First-principles data

crystal & system & theory & remark & ω_harm [cm⁻¹] \\
\hline
a-SiO2 (4.1 OH/nm²) & band of the bend of OH bonded to Si (the higher in wavenumber of 2 such; one mode per cell) at the reacting site after the step O-H* + SiMe3(OEt) → O-SiMe2(OEt)* + CH4, 1.5 nm² supercell & PBEsol & such values missed their lab check in r2SCAN+rVV10; one small patch, and a learned potential made the glass; the product may have lower forms & 1256 \\